When a neutral C interstitial in Nb6C5N (P-31m) (36-atom cell) is calculated with optB88-vdW, the near-Fermi-level density of states (DOS, window half-width ≈ 0.4 eV) is 0.402 states/eV per atom.
We ran r2SCAN on a neutral Cr vacancy in CrAu3 (I4/mmm) (32-atom cell) and found that its near-Fermi-level density of states (DOS, window half-width ≈ 0.4 eV) is 0.290 states/eV per atom, its spin polarisation of the electronic states near the Fermi level is -3.60 %, its net spin magnetisation per cell is 4.462 μ_B and its maximum atom-resolved spin moment is 3.952 μ_B.
When HfTaNbWSi$_2$ (Cm, monoclinic) is calculated with HSE06, the near-Fermi-level density of states (DOS, window half-width ≈ 0.4 eV) is 0.458 states/eV per atom and the HfTa$_2$WSi$_2$–HfNb$_2$WSi$_2$ mixing energy (Fmm2 endmembers as reference) is -1.514 meV/atom.
We ran PBEsol on Ni substituting for Ir in IrCoPt (I4mm) (1 in 18) and found that its near-Fermi-level density of states (DOS, window half-width ≈ 0.4 eV) is 1.243 states/eV per atom, its spin polarisation of the electronic states near the Fermi level is -2.27 % and its maximum atom-resolved spin moment is 1.654 μ_B.
When Zn$_2$PbSnTe$_4$ (P2/m, monoclinic) is calculated with PBEsol, the near-Fermi-level density of states (DOS, window half-width ≈ 0.4 eV) is 0.268 states/eV per atom, the shear modulus (VRH average) is 18.38 GPa, the Hill-averaged Young's modulus is 49.44 GPa, the Voigt-Reuss-Hill Poisson ratio ν$_{VRH}$ is 0.345, the polycrystalline longitudinal sound velocity is 3.233 km/s and the v$_t$ (polycrystal) is 1.574 km/s.
When a Ca dopant on a Pt site (CaPt) in tetragonal Pt$_2$Si (1 out of 16) is calculated with PBEsol, the near-Fermi-level density of states (DOS, window half-width ≈ 0.4 eV) is 0.423 states/eV per atom.
We ran rev-vdW-DF2 on a Sc dopant on an Y site (ScY) in YNiIn (P31m, trigonal) (1 out of 9) and found that its near-Fermi-level density of states (DOS, window half-width ≈ 0.4 eV) is 0.711 states/eV per atom.
We ran PBEsol on Re substituting for Mn in MnFeCo2Ni4 (C2/m) (1 in 4) and found that its near-Fermi-level density of states (DOS, window half-width ≈ 0.4 eV) is 1.056 states/eV per atom, its spin polarisation of the electronic states near the Fermi level is -12.18 %, its net spin magnetisation per cell is 37.78 μ_B and its maximum atom-resolved spin moment is 2.944 μ_B.
When a Pb dopant on a Ga site (PbGa) in Mg$_4$RhGa (I4/mcm, tetragonal) (1 out of 4) is calculated with PBEsol, the near-Fermi-level density of states (DOS, window half-width ≈ 0.4 eV) is 0.386 states/eV per atom.
When SrNbO3 (R-3m) is calculated with PBEsol, the near-Fermi-level density of states (DOS, window half-width ≈ 0.4 eV) is 0.234 states/eV per atom.
When a neutral Ga-on-Ir antisite (GaIr) in HfIrGa$_5$ (P4/mmm, tetragonal) (supercell of 28 atoms) is calculated with PBEsol, the near-Fermi-level density of states (DOS, window half-width ≈ 0.4 eV) is 0.341 states/eV per atom.
We ran PBEsol on a Si dopant on a Ge site (SiGe) (site 7 of 9) in Sn$_5$Ge$_9$ (Imm2, orthorhombic) (1 out of 18) and found that its near-Fermi-level density of states (DOS, window half-width ≈ 0.4 eV) is 0.100 states/eV per atom.
When a Cu dopant on a Mo site (CuMo) (site 1 of 2) in MoN (P31c, trigonal) (1 out of 16) is calculated with r2SCAN, the near-Fermi-level density of states (DOS, window half-width ≈ 0.4 eV) is 0.401 states/eV per atom.
When a Bi dopant on a Si site (BiSi) (site 2 of 2) in MoSi$_7$C$_8$ (I-4m2, tetragonal) (1 out of 14) is calculated with LDA, the near-Fermi-level density of states (DOS, window half-width ≈ 0.4 eV) is 0.301 states/eV per atom, the net spin magnetisation per cell is 0.006 μ_B and the maximum atom-resolved spin moment is 0.024 μ_B.
When a neutral P vacancy in HgP2 (P-3m1) (27-atom cell) is calculated with r2SCAN+D3(BJ), the near-Fermi-level density of states (DOS, window half-width ≈ 0.4 eV) is 0.169 states/eV per atom.
We ran PBEsol on a neutral Sr-site vacancy (VSr) (next to 4 Au and 8 Ge) in Sr$_2$AuGe$_3$ (Fmmm, orthorhombic) (supercell of 24 atoms) and found that its near-Fermi-level density of states (DOS, window half-width ≈ 0.4 eV) is 0.330 states/eV per atom.
We ran r2SCAN on Am (I4/mmm, tetragonal) and found that its near-Fermi-level density of states (DOS, window half-width ≈ 0.4 eV) is 1.720 states/eV per atom and its maximum atom-resolved spin moment is 6.461 μ_B.
When a neutral Ta-on-W antisite in Ta2WMoC4 (P3m1) (32-atom cell) is calculated with r2SCAN, the near-Fermi-level density of states (DOS, window half-width ≈ 0.4 eV) is 0.513 states/eV per atom.
When a neutral W vacancy (next to 6 Se) in TaW3Se6Te2 (P-6m2) (36-atom cell) is calculated with rVV10, the near-Fermi-level density of states (DOS, window half-width ≈ 0.4 eV) is 0.576 states/eV per atom.
When Cr$_2$Pd$_9$Sb (P4/mmm, tetragonal) is calculated with optB86b-vdW, the near-Fermi-level density of states (DOS, window half-width ≈ 0.4 eV) is 1.006 states/eV per atom, the spin polarisation of the electronic states near the Fermi level is 47.01 % and the maximum atom-resolved spin moment is 3.057 μ_B.
We ran HSE06 on W$_3$Ni$_2$Al$_3$ (P-62m, hexagonal) and found that its near-Fermi-level density of states (DOS, window half-width ≈ 0.4 eV) is 0.592 states/eV per atom.
We ran r2SCAN on a neutral In vacancy in AuAg5In2 (Pbam) (32-atom cell) and found that its near-Fermi-level density of states (DOS, window half-width ≈ 0.4 eV) is 0.279 states/eV per atom.
When a Bi dopant on a Se site (BiSe) in Y$_4$SiAs$_2$Se (I-4m2, tetragonal) (1 out of 8) is calculated with HSE06, the near-Fermi-level density of states (DOS, window half-width ≈ 0.4 eV) is 0.172 states/eV per atom.
We ran r2SCAN on an Al dopant on a Sn site (AlSn) (next to 6 In and 6 Sn) in In$_7$Sn$_5$ (Pmm2, orthorhombic) (6.67% Al substitution) and found that its near-Fermi-level density of states (DOS, window half-width ≈ 0.4 eV) is 0.454 states/eV per atom.